Simulation summary

HSE gives La6Mn2InGaS14 (P3) (remark: not the ground state) a density of 4.636 g/cm³, a mean distance to the nearest neighbour of 2.554 Å, a lattice constant a of 10.21 Å, a lattice constant c of 6.256 Å, a mean distance from Ga to its 4 nearest neighbours of 2.281 Å and a mean distance from In to its 4 nearest neighbours of 2.440 Å.

r2SCAN+D3(BJ) gives triclinic ordered WSe1.5Te0.5 (P1, #1) a computed widest gap near the Fermi level of 1.044 eV and a computed gap between filled and empty levels of 1.044 eV.

r²SCAN predicts that a Ni-for-Mg substitution (Ni_Mg) in hexagonal Y2MgN (P63/mmc, #194) (1 in 8) has a lattice constant a of 3.492 Å, a lattice constant c of 16.41 Å and a change in volume per atom of -2.349 %.

r²SCAN predicts that a neutral Ca vacancy (V_Ca) in rhombohedral AuPd3Ca2 (R-3m, #166) (24-atom cell, from the pure elements) has a defect formation energy of 1.8 eV.